DFT results

At the r²SCAN level, a (1 0 -1)-oriented Sc2Zr3N6 surface in C2/m, no. 12 shows a surface energy of 1.26 J/m2.